Simulation summary

An O atom (bonded to 1 In and 2 Ga; to 1 In, 2 Ga and 1 Zn without the defect; 2.85 Å from the defect) at an O vacancy holding one H (charge -1; as H on metal; the missing O was bonded to 1 In, 1 Ga and 2 Zn; nearest metals Ga at 2.0 Å, In at 2.1 Å, Zn at 2.3 Å, Zn at 2.4 Å and In at 3.6 Å) in InGaZnO4 in the amorphous state was studied in LAK on r²SCAN geometries (remark: such values missed their lab check; a learned potential made the glass; it may ionize in a larger cell; metals trap two of the electrons, and in HSE06 such forms are almost never as stable as charge +1), where its ¹⁷O quadrupole coupling constant (C_Q) equals 4.90 MHz.

An O atom (bonded to 3 Ga; 2.51 Å from the defect) at an O vacancy holding two H (charge 0; as two H on metals; the missing O was bonded to 1 In and 3 Ga; nearest metals Ga at 2.1 Å, Ga at 2.1 Å, In at 2.3 Å, Ga at 2.8 Å and In at 3.5 Å) in amorphous In-Ga oxide (In:Ga = 1:5) was studied in LAK on r²SCAN geometries (remark: such values missed their lab check; a learned potential made the glass), where its ¹⁷O quadrupole coupling constant (C_Q) equals 4.63 MHz.